{"formula": "Cd2AsCl2", "sg": "P21/c, monoclinic", "xc": "HSE", "electronic permittivity": 5.07, "refractive index": 2.25, "birefringence": 0.017, "reflectance below the gap": 0.148, "electronic polarisability [Å³ per formula unit]": 17.5}
{"formula": "Ba2GeTe4", "sg": "Ama2, orthorhombic", "xc": "HSE", "electronic permittivity": 6.75, "refractive index": 2.60, "birefringence": 0.113, "reflectance below the gap": 0.197, "electronic polarisability [Å³ per formula unit]": 42.5}
{"formula": "Al3Sn(BO3)4", "sg": "R32", "xc": "HSE", "electronic permittivity": 3.87, "refractive index": 1.97, "birefringence": 0.099, "reflectance below the gap": 0.106, "electronic polarisability [Å³ per formula unit]": 20.9}
{"formula": "CsSmO2", "sg": "P63/mmc, hexagonal", "xc": "HSE", "electronic permittivity": 3.70, "refractive index": 1.92, "birefringence": 0.061, "reflectance below the gap": 0.100, "electronic polarisability [Å³ per formula unit]": 8.83}